{"compound": "amorphous HfO2, initial OH coverage 6.7 nm⁻², adsorbed HCl amount 1.7 nm⁻²", "system": "1.20 nm² slab cell", "method": "RPBE//r²SCAN+rVV10", "remark": "a rebuilt layer, which a real surface needn't reach; one patch of a glass that a learned potential made", "vacuum level shift relative to the unmodified surface, referenced to the electrostatic potential deep in the slab [eV]": 0.78}